First-principles data

PBEsol ΔSCF on r²SCAN+rVV10 geometries run on silanol-terminated SiO₂ (α-cristobalite, (101) face) with 4.9 single ≡Si–OH sites per nm², C atom (in C4H13HfN2O; bonded to 3 H and N; C-N 1.45 Å) of the adsorbed product of the step O-Hf(C5H5)(NMe2)2* + H2O → O-Hf(NMe2)2(OH)* + CpH (earlier: HfCp(NMe2)3 binds at O-H and loses NMe2 as HNMe2), coverage 0.61 per nm² (remark: not checked against measurements; the product may have lower forms) finished: core-level C 1s binding-energy shift (relative to C bonded to 3 H and N in gaseous HfCp(NMe2)3) = 0.77 eV